Simulation summary

Within hybrid DFT (HSE06), cubic Al3 As4 In1 (space group P-43m) (at 3 gigapascals) is found to have a theoretical band gap Eg of 2.17 eV.